{"compound": "zinc-blende cadmium(II) sulfide", "system": "substitutional silicon on the sulfur site (Si_{S})", "method": "HSE06 hybrid DFT", "distance from the Si atom to its nearest neighbour, S (charge +4) [Å]": 2.19, "displacement of the Si atom from the lattice site (charge +4) [Å]": 2.48, "distance from the Si atom to its nearest neighbour, S (charge +2) [Å]": 2.19, "displacement of the Si atom from the lattice site (charge +2) [Å]": 2.63, "distance from the Si atom to its nearest neighbour, S (charge 0) [Å]": 2.29, "displacement of the Si atom from the lattice site (charge 0) [Å]": 0.84}